Formula; Symmetry; Case; Theory; Result
Hf3N4; R-3m; (11-20) facet, 6.8 Å thick film; r2SCAN meta-GGA; surface energy γ 2.27 J/m2
B6P5As; Cm; -; r2SCAN meta-GGA; "cell parameter a 16.80 angstrom; b-axis length 3.235 angstrom; cell length c 5.604 angstrom"